Relaxed structures from a DFT study of B on Si's site at the C core of the 90° Shockley partial in SiC (F-43m)

They can include metastable forms and reference structures, such as a clean host or a free molecule. Learned potentials proposed many of the starting structures, and made any amorphous part.

The defect in the dipole's cell (BC288Si287, charge +1), relaxed in r2SCAN:
576
Lattice="15.0888 -15.1411 0.0158 16.9147 15.1411 -0.0209 0 0 12.3218" pbc="T T T"
Si 17.458 -12.283 0.011
C 12.051 -10.418 0.01
Si 13.838 -9.777 0.009
C 8.442 -7.888 0.016
Si 15.613 -7.251 0.005
C 15.655 -5.36 0.004
C 20.936 -5.37 0.004
Si 22.707 -4.785 0.019
Si 6.601 -4.695 0.011
Si 17.444 -4.729 0.002
C 22.768 -2.88 0.028
C 6.524 -2.804 0.006
Si 2.873 -2.194 0.011
Si 14.038 -2.197 0.002
C 2.613 -0.307 0.032
C 14.292 -0.314 0.004
Si 0.809 0.323 0.005
Si 6.049 0.362 0.017
C 27.256 2.148 0.003
C 16.273 2.213 -0.001
Si 18.069 2.848 -0.002
Si 29.043 2.829 -0.007
Si 12.821 2.897 0
C 18.149 4.737 0.001
C 23.544 4.671 0.025
C 12.866 4.764 0.004
Si 25.348 5.326 0.007
Si 14.627 5.377 0.002
Si 19.943 5.361 0.006
C 9.34 7.244 -0.007
C 14.636 7.255 0.004
C 19.964 7.256 0.002
Si 11.101 7.856 0.008
Si 16.399 7.889 -0.002
Si 21.754 7.89 0.006
C 11.075 9.733 0.028
C 16.362 9.776 -0.006
C 21.731 9.79 -0.004
Si 12.826 10.358 -0.005
Si 18.126 10.411 -0.008
C 18.027 12.3 -0.015
Si 24.534 -2.331 0.124
Si 10.912 0.5 0.138
Si 23.514 2.749 0.077
C 25.093 -0.501 0.665
Si 8.812 0.505 1.166
C 26.61 -0.499 1.34
C 9.412 -2.733 1.448
C 13.047 -12.937 1.546
C 14.737 -10.406 1.548
C 20.03 -10.365 1.53
Si 16.507 -9.77 1.547
C 11.132 -7.887 1.547
C 16.494 -7.883 1.545
C 21.777 -7.878 1.535
Si 12.933 -7.253 1.548
Si 23.546 -7.293 1.546
Si 18.264 -7.249 1.544
C 12.972 -5.352 1.547
C 18.299 -5.365 1.543
C 7.551 -5.299 1.547
Si 20.072 -4.751 1.546
Si 9.37 -4.661 1.508
Si 14.779 -4.728 1.545
C 20.16 -2.864 1.54
C 14.889 -2.836 1.546
Si 11.341 -2.152 1.527
Si 16.706 -2.203 1.538
C 22.173 -0.38 1.508
C 16.93 -0.316 1.531
Si 18.742 0.317 1.513
Si 30.173 0.31 1.516
C 3.259 2.23 1.533
C 13.645 2.219 1.541
C 18.95 2.204 1.534
C 8.446 2.319 1.465
Si 20.777 2.813 1.546
Si 4.981 2.905 1.516
Si 10.197 2.946 1.523
Si 15.42 2.851 1.542
C 15.493 4.737 1.541
C 20.841 4.712 1.544
C 26.242 4.664 1.54
C 10.218 4.796 1.536
Si 6.696 5.403 1.506
Si 11.986 5.383 1.54
Si 17.27 5.371 1.541
C 22.667 7.25 1.548
C 11.985 7.25 1.547
C 17.289 7.261 1.54
Si 13.746 7.875 1.541
Si 19.068 7.895 1.54
C 13.709 9.752 1.541
C 19.039 9.789 1.535
Si 15.46 10.396 1.532
Si 20.82 10.433 1.535
C 15.359 12.282 1.518
Si 17.103 12.931 1.521
C 16.883 14.822 1.519
Si 14.813 -12.295 1.55
Si 11.132 -9.803 1.553
Si 7.545 -7.231 1.559
C 23.545 -5.441 1.554
Si 25.294 -4.838 1.616
C 3.822 -2.812 1.555
Si 21.93 -2.27 1.563
Si 26.971 -2.338 1.554
Si 5.609 -2.144 1.568
C 5.334 -0.256 1.613
C 11.756 -0.3 1.59
Si 3.479 0.344 1.564
Si 13.498 0.328 1.56
Si 26.267 2.729 1.557
Si 22.65 5.329 1.569
C 25.266 -2.996 1.69
C 24.374 2.105 1.658
Si 23.918 0.233 1.898
C 9.09 -0.277 2.893
Si 8.602 -2.104 3.021
C 29.276 -0.337 3.017
Si 21.335 0.272 3.037
Si 27.407 0.261 2.981
Si 7.576 2.947 3.014
C 7.578 4.803 3.041
C 15.712 -12.926 3.089
Si 17.463 -12.286 3.092
C 12.05 -10.423 3.089
C 17.394 -10.401 3.087
Si 13.835 -9.781 3.088
Si 19.149 -9.76 3.08
C 8.443 -7.885 3.096
C 13.826 -7.887 3.086
C 19.133 -7.886 3.082
Si 15.611 -7.255 3.085
Si 20.896 -7.274 3.079
Si 10.239 -7.23 3.084
C 15.651 -5.365 3.084
C 20.907 -5.414 3.084
C 10.26 -5.303 3.071
Si 22.672 -4.848 3.091
Si 12.086 -4.704 3.087
Si 17.436 -4.734 3.084
Si 6.653 -4.637 3.093
C 22.682 -3.02 3.091
C 27.846 -2.907 3.103
C 12.171 -2.806 3.096
C 17.543 -2.846 3.081
C 6.646 -2.669 3.091
Si 2.863 -2.197 3.088
Si 14.031 -2.191 3.091
Si 19.33 -2.222 3.081
C 2.62 -0.306 3.087
C 14.295 -0.308 3.113
C 19.545 -0.332 3.062
Si 0.821 0.323 3.072
Si 10.862 0.346 3.091
Si 16.099 0.325 3.091
C 11.012 2.237 3.058
C 16.28 2.213 3.08
C 21.652 2.159 3.101
C 27.239 2.16 3.068
C 5.82 2.352 3.068
Si 18.077 2.846 3.078
Si 29.032 2.819 3.063
Si 12.785 2.854 3.074
C 12.844 4.736 3.078
C 18.155 4.738 3.079
C 23.544 4.681 3.13
Si 25.352 5.329 3.088
Si 9.341 5.398 3.071
Si 14.615 5.364 3.079
Si 19.95 5.364 3.084
C 14.626 7.246 3.08
C 9.338 7.254 3.078
C 19.975 7.267 3.079
Si 11.106 7.846 3.096
Si 16.393 7.885 3.078
Si 21.77 7.907 3.084
C 11.091 9.7 3.12
C 16.357 9.772 3.073
C 21.762 9.829 3.074
Si 12.828 10.355 3.091
Si 18.121 10.409 3.071
C 18.019 12.297 3.063
Si 14.463 12.915 3.057
Si 6.012 0.501 3.215
Si 23.526 2.761 3.191
Si 24.362 -2.351 3.267
C 23.843 -0.515 3.746
Si 8.104 0.51 4.25
C 22.306 -0.502 4.418
C 8.435 2.321 4.549
C 13.035 -12.94 4.624
Si 14.808 -12.3 4.628
C 14.734 -10.41 4.629
C 20.028 -10.363 4.63
Si 11.15 -9.78 4.63
Si 16.504 -9.774 4.627
C 11.142 -7.874 4.623
C 16.491 -7.886 4.626
C 21.778 -7.88 4.619
Si 18.261 -7.254 4.622
Si 23.547 -7.287 4.635
Si 7.544 -7.23 4.637
Si 12.939 -7.248 4.625
C 12.977 -5.352 4.622
C 18.293 -5.374 4.624
C 23.547 -5.431 4.641
C 7.551 -5.301 4.632
Si 20.065 -4.766 4.623
Si 9.367 -4.663 4.623
Si 14.781 -4.729 4.625
C 20.145 -2.891 4.624
C 3.805 -2.831 4.622
C 14.895 -2.84 4.626
C 9.405 -2.735 4.619
Si 21.913 -2.33 4.615
Si 26.96 -2.279 4.638
Si 16.708 -2.203 4.625
Si 5.574 -2.145 4.628
C 26.728 -0.387 4.563
C 16.941 -0.317 4.625
Si 3.417 0.335 4.647
Si 13.432 0.34 4.648
Si 18.74 0.318 4.609
Si 30.153 0.308 4.575
C 3.251 2.229 4.622
C 13.632 2.222 4.619
C 18.944 2.208 4.62
Si 15.416 2.849 4.617
Si 20.766 2.825 4.624
Si 26.338 2.806 4.641
Si 4.976 2.909 4.62
Si 10.191 2.9 4.597
C 15.489 4.736 4.619
C 20.835 4.723 4.628
C 26.278 4.709 4.623
C 10.213 4.766 4.606
Si 22.643 5.345 4.649
Si 6.697 5.399 4.592
Si 11.982 5.366 4.621
Si 17.268 5.37 4.618
C 11.988 7.231 4.63
C 17.286 7.259 4.617
C 22.663 7.26 4.63
Si 13.747 7.864 4.622
Si 19.066 7.891 4.618
C 13.717 9.739 4.622
C 19.035 9.783 4.611
Si 15.462 10.396 4.613
Si 20.814 10.423 4.612
C 15.364 12.285 4.604
Si 17.107 12.932 4.603
C 16.886 14.824 4.586
Si 25.304 -4.833 4.676
C 25.279 -2.98 4.748
Si 11.298 -2.154 4.651
C 5.161 -0.282 4.682
C 11.574 -0.269 4.694
C 24.554 2.137 4.747
Si 24.986 0.253 4.971
C 7.824 -0.284 5.96
Si 8.32 -2.137 6.093
C 19.64 -0.333 6.11
C 29.358 -0.343 6.13
Si 21.515 0.265 6.057
Si 27.567 0.253 6.094
C 21.684 2.162 6.141
C 5.871 2.257 6.144
Si 7.585 2.933 6.101
C 7.577 4.79 6.127
Si 9.343 5.383 6.146
C 18.029 12.3 6.145
Si 14.465 12.904 6.148
C 15.707 -12.926 6.171
Si 17.457 -12.284 6.172
C 12.053 -10.416 6.172
C 17.394 -10.396 6.168
Si 13.838 -9.777 6.17
Si 19.148 -9.742 6.162
C 8.443 -7.881 6.178
C 13.827 -7.882 6.168
C 19.139 -7.867 6.163
Si 15.612 -7.252 6.167
Si 20.908 -7.255 6.16
Si 10.243 -7.239 6.164
C 15.653 -5.361 6.167
C 20.933 -5.38 6.165
C 10.275 -5.328 6.151
Si 22.705 -4.792 6.179
Si 6.601 -4.693 6.171
Si 12.095 -4.715 6.163
Si 17.441 -4.731 6.165
C 22.762 -2.904 6.183
C 27.835 -2.924 6.177
C 6.524 -2.803 6.166
C 12.2 -2.823 6.162
C 17.557 -2.841 6.168
Si 2.873 -2.194 6.171
Si 14.038 -2.197 6.164
Si 19.359 -2.217 6.162
C 2.613 -0.307 6.194
C 14.292 -0.313 6.164
Si 0.809 0.322 6.166
Si 16.087 0.326 6.152
Si 6.049 0.361 6.177
C 16.272 2.214 6.158
C 27.264 2.151 6.171
C 11.068 2.345 6.152
Si 18.069 2.849 6.153
Si 23.536 2.762 6.221
Si 29.044 2.828 6.156
Si 12.82 2.897 6.159
C 18.148 4.738 6.16
C 23.546 4.684 6.19
C 12.865 4.763 6.163
Si 25.35 5.334 6.164
Si 14.626 5.377 6.161
Si 19.942 5.363 6.163
C 9.341 7.238 6.154
C 14.635 7.254 6.163
C 19.963 7.258 6.161
Si 11.107 7.838 6.172
Si 16.399 7.889 6.158
Si 21.753 7.892 6.166
C 11.091 9.699 6.191
C 16.362 9.775 6.154
C 21.73 9.791 6.156
Si 12.832 10.348 6.161
Si 18.127 10.411 6.152
Si 10.911 0.499 6.299
Si 24.527 -2.354 6.365
C 25.061 -0.524 6.807
Si 8.811 0.504 7.327
C 26.591 -0.513 7.493
C 9.412 -2.733 7.61
C 8.446 2.318 7.626
C 13.052 -12.937 7.708
Si 14.816 -12.294 7.711
C 14.739 -10.405 7.71
C 20.03 -10.364 7.691
Si 11.133 -9.803 7.712
Si 16.509 -9.768 7.708
C 11.132 -7.887 7.708
C 16.497 -7.88 7.707
C 21.778 -7.88 7.697
Si 12.934 -7.252 7.709
Si 23.547 -7.301 7.707
Si 7.545 -7.229 7.719
Si 18.268 -7.245 7.704
C 23.551 -5.452 7.713
C 12.972 -5.351 7.709
C 18.307 -5.361 7.705
C 7.551 -5.297 7.708
Si 9.37 -4.66 7.669
Si 14.779 -4.727 7.708
Si 20.082 -4.743 7.704
C 20.195 -2.858 7.715
C 3.823 -2.812 7.716
C 14.888 -2.834 7.71
Si 26.954 -2.355 7.738
Si 21.984 -2.27 7.726
Si 11.34 -2.152 7.688
Si 16.705 -2.201 7.702
Si 5.61 -2.143 7.729
C 22.179 -0.375 7.672
C 16.932 -0.314 7.687
Si 3.48 0.344 7.725
Si 13.497 0.328 7.72
Si 18.746 0.32 7.655
Si 30.172 0.31 7.675
C 3.259 2.231 7.694
C 13.644 2.22 7.701
C 18.95 2.206 7.687
Si 26.271 2.729 7.71
Si 20.776 2.822 7.686
Si 4.981 2.905 7.677
Si 10.197 2.944 7.685
Si 15.419 2.852 7.7
C 15.492 4.738 7.702
C 20.839 4.719 7.7
C 26.24 4.664 7.7
C 10.218 4.793 7.698
Si 22.646 5.337 7.723
Si 6.696 5.402 7.668
Si 11.988 5.375 7.703
Si 17.27 5.372 7.7
C 11.99 7.238 7.712
C 17.288 7.261 7.7
C 22.665 7.255 7.709
Si 13.749 7.868 7.704
Si 19.068 7.895 7.7
C 13.716 9.745 7.705
C 19.04 9.789 7.696
Si 15.464 10.394 7.695
Si 20.82 10.433 7.695
C 15.371 12.279 7.684
Si 17.109 12.931 7.684
C 16.884 14.822 7.682
Si 25.31 -4.879 7.764
C 5.335 -0.256 7.774
C 11.755 -0.3 7.75
C 24.374 2.108 7.818
C 25.246 -3.04 7.933
Si 23.908 0.244 8.034
C 9.09 -0.277 9.054
Si 27.399 0.254 9.124
C 12.049 -10.425 9.25
C 17.398 -10.396 9.248
Si 13.837 -9.781 9.248
Si 19.154 -9.753 9.241
C 13.827 -7.886 9.247
C 19.143 -7.874 9.243
Si 15.614 -7.252 9.246
Si 20.909 -7.261 9.239
Si 10.237 -7.232 9.244
C 15.657 -5.361 9.246
C 20.932 -5.385 9.243
C 10.259 -5.304 9.232
Si 22.704 -4.825 9.246
Si 12.085 -4.704 9.248
Si 17.443 -4.728 9.243
C 22.874 -2.947 9.246
C 17.556 -2.84 9.243
Si 2.866 -2.197 9.25
Si 19.345 -2.212 9.234
Si 8.602 -2.104 9.182
C 2.622 -0.306 9.249
C 19.53 -0.324 9.217
C 29.272 -0.339 9.177
Si 0.823 0.324 9.232
Si 16.098 0.327 9.247
Si 21.291 0.3 9.153
C 11.012 2.236 9.22
C 16.28 2.214 9.239
C 27.242 2.155 9.221
C 5.82 2.353 9.229
Si 18.075 2.847 9.233
Si 29.037 2.818 9.221
Si 7.576 2.947 9.175
Si 12.786 2.853 9.237
C 12.845 4.734 9.243
C 18.154 4.739 9.239
C 7.579 4.803 9.202
Si 25.346 5.327 9.244
Si 9.342 5.396 9.233
Si 14.616 5.362 9.242
Si 19.949 5.365 9.242
C 14.628 7.243 9.244
C 9.339 7.251 9.241
C 19.974 7.268 9.24
Si 16.395 7.883 9.24
Si 21.769 7.908 9.245
C 16.36 9.77 9.236
C 21.762 9.83 9.236
Si 18.124 10.408 9.234
C 18.024 12.297 9.225
Si 14.47 12.914 9.216
C 15.715 -12.924 9.25
Si 17.466 -12.282 9.254
C 8.441 -7.888 9.257
Si 6.653 -4.636 9.254
C 27.859 -2.913 9.261
C 12.169 -2.806 9.257
B 24.453 -2.816 9.311
C 6.646 -2.669 9.253
Si 14.028 -2.19 9.252
C 14.295 -0.307 9.273
Si 10.862 0.346 9.252
C 21.63 2.175 9.251
Si 23.501 2.773 9.326
C 23.537 4.684 9.287
Si 11.112 7.834 9.259
C 11.099 9.685 9.281
Si 12.834 10.348 9.251
Si 6.012 0.502 9.376
C 23.644 -0.158 10.149
Si 8.104 0.51 10.411
C 22.289 -0.373 10.602
C 25.209 -2.92 10.738
C 26.724 -0.387 10.716
Si 30.156 0.309 10.731
C 8.436 2.321 10.71
C 16.887 14.825 10.745
C 13.037 -12.939 10.784
Si 14.811 -12.298 10.789
C 14.736 -10.407 10.789
C 20.03 -10.359 10.791
Si 11.149 -9.787 10.79
Si 16.508 -9.769 10.788
C 11.138 -7.879 10.784
C 16.497 -7.879 10.786
C 21.78 -7.874 10.78
Si 23.548 -7.286 10.795
Si 7.543 -7.233 10.798
Si 12.938 -7.25 10.786
Si 18.27 -7.244 10.783
C 12.976 -5.353 10.783
C 18.311 -5.356 10.783
C 23.548 -5.426 10.801
C 7.55 -5.303 10.793
Si 25.297 -4.823 10.816
Si 9.366 -4.664 10.784
Si 14.782 -4.729 10.785
Si 20.088 -4.744 10.781
C 3.806 -2.831 10.784
C 14.894 -2.839 10.785
C 20.21 -2.847 10.767
C 9.404 -2.736 10.78
Si 22.011 -2.319 10.758
Si 26.931 -2.284 10.75
Si 11.297 -2.155 10.812
Si 16.707 -2.201 10.781
Si 5.575 -2.145 10.789
C 5.161 -0.282 10.843
C 16.935 -0.315 10.784
Si 3.417 0.336 10.808
Si 13.433 0.339 10.809
Si 18.726 0.325 10.769
C 3.253 2.231 10.783
C 13.633 2.221 10.782
C 18.937 2.21 10.78
Si 15.417 2.848 10.779
Si 20.753 2.831 10.782
Si 26.349 2.789 10.783
Si 4.977 2.911 10.781
Si 10.192 2.9 10.758
C 15.49 4.735 10.782
C 20.833 4.724 10.789
C 26.265 4.693 10.782
C 10.214 4.767 10.768
Si 22.64 5.344 10.81
Si 6.698 5.402 10.753
Si 11.983 5.366 10.786
Si 17.27 5.368 10.78
C 11.988 7.233 10.797
C 17.287 7.257 10.78
C 22.662 7.258 10.791
Si 13.749 7.864 10.786
Si 19.067 7.89 10.781
C 13.718 9.738 10.786
C 19.036 9.782 10.774
Si 15.464 10.395 10.774
Si 20.814 10.423 10.775
C 15.368 12.285 10.762
Si 17.109 12.932 10.763
C 11.574 -0.27 10.856
C 24.518 2.116 10.886
Si 25.049 0.242 11.244
C 7.824 -0.284 12.121
C 15.707 -12.925 12.332
C 17.395 -10.394 12.329
Si 19.149 -9.74 12.323
C 13.826 -7.882 12.328
C 19.141 -7.863 12.324
Si 20.909 -7.251 12.321
Si 10.242 -7.242 12.326
C 10.274 -5.331 12.311
Si 12.094 -4.716 12.323
C 27.818 -2.914 12.306
C 12.199 -2.824 12.322
C 17.561 -2.839 12.317
Si 19.36 -2.212 12.312
Si 8.32 -2.138 12.254
C 19.613 -0.327 12.278
C 29.364 -0.342 12.286
Si 16.086 0.325 12.316
Si 21.446 0.274 12.278
Si 27.584 0.254 12.257
C 21.664 2.159 12.305
C 5.872 2.258 12.305
C 11.069 2.346 12.314
Si 7.586 2.935 12.262
C 7.578 4.793 12.287
Si 9.343 5.387 12.306
Si 14.458 12.904 12.294
